Computed values

Crystal & Case & Functional & Remark & Electron-impact total ionization cross section (TICS) at 12 eV [Å²] & Electron-impact total ionization cross section (TICS) at 15 eV [Å²] & Electron-impact total ionization cross section (TICS) at 20 eV [Å²] & Electron-impact total ionization cross section (TICS) at 30 eV [Å²] & Electron-impact total ionization cross section (TICS) at 50 eV [Å²] & Electron-impact total ionization cross section (TICS) at 70 eV [Å²] \\
\hline
gaseous PO(OMe) & name: methoxooxophosphorus & binary-encounter-Bethe (BEB) theory on Hartree-Fock orbitals with an ωB97M-V threshold & not checked against measurements & 0.113 & 0.587 & 2.06 & 4.69 & 7.17 & 7.93 \\
gaseous GeCl(OH)3 & name: chlorotrihydroxygermane & binary-encounter-Bethe (BEB) theory on Hartree-Fock orbitals with an ωB97M-V threshold & not checked against measurements & 0.0132 & 0.681 & 2.72 & 6.15 & 9.36 & 10.4 \\
gaseous CHF2I & name: difluoroiodomethane & binary-encounter-Bethe (BEB) theory on Hartree-Fock orbitals with an ωB97M-V threshold & not checked against measurements & 0.735 & 1.91 & 3.53 & 5.98 & 8.05 & 8.53 \\
gaseous InHCl2 & name: dichlorohydridoindium & binary-encounter-Bethe (BEB) theory on Hartree-Fock orbitals with an ωB97M-V threshold & not checked against measurements & 0.0677 & 1.36 & 3.94 & 7.08 & 9.71 & 10.2 \\